At the DD-RSH-CAM+SOC level, Sb2 Se2 Te1 (No. 166) (+2% [11-20] uniaxial strain, lateral dimensions fixed) shows a calculated band gap of 0.5 eV.

According to hybrid DFT (HSE06), Cu1 Nb1 Ni1 (No. 28) has a calculated band gap of 0.0 eV.

According to DFT-PBEsol, Fe13 Ga3 (No. 38) has a calculated band gap of 0.0 eV.

At the hybrid DFT (HSE06) level, ordered ZrPtS₁.₅Se₂.₅ (No. 6) shows a calculated band gap of 0.6 eV.